First-principles data

- the reaction H2* → 2 H* on Rh(211) precovered with 2.8 CH2CHCH2 per nm², 1.07 nm² cell: harmonic transition-state theory on rev-vdW-DF2 (remark: this method missed its lab check on clean surfaces' barriers; the barrier may be too high, as the path starts above the reactants' lowest state) log10 kb (s⁻¹ per site, unit coverages) at 300 °C 7.0, log₁₀ of the reaction probability per gas-surface collision at 300 °C, without blocking by the layer -0.5